{"compound": "SnGeSeTe", "space_group": "#99", "method": "LDA (VWN)", "remark": "doubtful: the gap is so narrow that the bands may be crossed or inverted", "computed smallest valence-to-conduction band gap at the same k-point [eV]": 0.228}
{"compound": "F", "space_group": "#69", "method": "HSE06+D3", "remark": "doubtful: two programs disagree under rVV10", "computed smallest valence-to-conduction band gap at the same k-point [eV]": 6.013}